Hf3Ti3Al6C10 (space group P-3m1)
functional: PET-OMat-S (machine-learned potential)
Hill-averaged shear modulus GH: 144.9 GPa
polycrystalline Young's modulus (Hill): 348.8 GPa
elastic constant C11: 403.8 GPa
elastic constant C12: 125.5 GPa
elastic constant C13: 92.85 GPa
elastic constant C33: 344.9 GPa

CsRbAgInCl₆ (space group F4̄3m)
functional: HSE06@PBE
computed Eg^dir: 2.244 eV

Pt₃Sn₇ (space group Im3̄m)
functional: PET-OMAD-S (machine-learned potential)
lowest ω_opt(Γ) (< 0 if imaginary): 17.67 1/cm

AgBiCl₄, two-dimensional (2D) nanosheet
functional: PBEsol
lowest ω_opt(Γ) (< 0 if imaginary): 22.43 1/cm

BaSrZrTiO6 (space group Pmm2), +0.75% uniaxial strain along [001]
functional: PBE
lattice constant a: 5.746 Å
lattice constant b: 5.753 Å
lattice parameter c: 4.241 Å
ρ_calc: 5.449 g/cm^3
average nearest-neighbor distance: 2.125 Å
shortest Ba–neighbor distance in the first coordination shell: 2.856 Å

Hf₃TiO₈ (space group P4̄m2)
functional: GW (G0W0@PBE)
computed energy gap: 4.04 eV

palladium diselenide, two-dimensional (2D) nanosheet
functional: r2SCAN
harmonic average of the effective mass of holes over crystal directions: 1.054 m0
average two-dimensional elastic modulus E2D: 50.79 N/m

In2Ga2SSe3 (space group P3m1), +1% biaxial strain in the (0001) plane
functional: r2SCAN+D3(BJ)
computed energy gap: 0.88 eV

magnesium metasilicate (space group C2/m)
functional: PBEsol
computed energy gap: 4.34 eV
experimental value: MgSiO3 (enstatite, Pbca): band gap = 8.8 eV (300 K, normal-incidence specular reflectance)

Li3W4O12 (space group Im-3m)
functional: PBEsol
DOS within ~0.4 eV of EF: 0.170 states/eV per atom

Ti₄CrMoN₆ (space group C2/m), +3.6% uniaxial strain along [100]
functional: CHGNet 0.3.0 (machine-learned potential)
V/N: 9.6 Å³/atom

Sc2O3 (space group C2/m), -1.2% uniaxial strain along [001]
functional: r2SCAN
harmonic average of the effective mass of holes over crystal directions: 2.491 m0
strain energy Es: 1.334 meV/atom
uniaxial tensile stress (negative in compression): -2.632 GPa